Simulation summary

r²SCAN gives InNi2Sb (P-6m2) (remark: doubtful: it includes the strain energy of another functional's geometry) a ΔE$_f$ of -0.21 eV/atom. MACE-MPA-0 (machine-learned potential) gives In$_2$GaAlO$_6$ (P$\bar{6}$m2) (+2% biaxial strain in the (0001) plane) an atomic volume of 11.9 Å^3/atom.